DFT results

Q: What does r²SCAN give for Cs2Li3AgCl4I2 [#1]?
A: The static dielectric constant is 6.1.

Q: What does MACE-MPA-0+D3(BJ) (machine-learned potential) give for the cadmium mercury zinc telluride Cd2HgZn3Te6 [#156]?
A: The ΔH_f is -0.31 eV atom⁻¹.

Q: What does PBEsol give for Hf3RuZn2 [P4/mmm]?
A: The bulk elastic modulus is 149 GPa.

Q: What does mBJ give for AlB2N2P [#119] (10 GPa)?
A: The computed lowest direct bandgap is 2.239 eV.

Q: What does PBEsol give for Cs3TeO4H [#215]?
A: The computed lowest direct bandgap is 0.754 eV.

Q: What does r²SCAN give for MoFe3 [I4/mmm] (remark: doubtful: it relaxed to a cell whose proportions differ from the given one's by over 8%)?
A: The magnetization M is 1.58 μB per atom.

Q: What does r²SCAN give for BaGa6 [P4/mmm]?
A: The computed band gap is 0.00 eV.

Task: estimate the r²SCAN result for the Mo-Mg-Zn compound MoMgZn2 [#123] (at the lattice parameters of MoAgZn2).
Answer: computed band gap 0.00 eV

Task: estimate the rVV10 result for ErSBr [#59] (remark: doubtful).
Answer: unit-cell parameter a 4.093 angstrom and c lattice constant 7.847 angstrom

Task: estimate the HSE06 result for the La-Co-Al compound LaCo3Al2 [#191].
Answer: computed band gap 0.00 eV

Task: estimate the G0W0+BSE result for pyrite-type zinc dioxide ((110) plane strained biaxially by +0.5%).
Answer: electron–hole binding energy of the lowest direct excitonic state 1.226 eV and BSE refractive index at 589 nm 1.832

Task: estimate the MACE-MPA-0 (machine-learned potential) result for LaSnSbO6 [#149].
Answer: softest optical mode frequency at q = 0 (negative if unstable) 113.3 cm⁻¹

Task: estimate the GLLB-SC result for ordered Hf0.25Zr0.75I2 [#160].
Answer: computed lowest direct bandgap 0.992 eV

Task: estimate the M08-HX result for the strontium lanthanum yttrium fluoride SrLaYF8 [#5].
Answer: computed band gap 11.71 eV

Q: What does RPA@r2SCAN give for MoRuAu [I4mm]?
A: The ΔH_f is 0.23 eV atom⁻¹.

Q: What does HSE06 give for ordered Sc0.75Al0.25N [#139] ((001) plane strained biaxially by +1%)?
A: The computed band gap is 1.41 eV.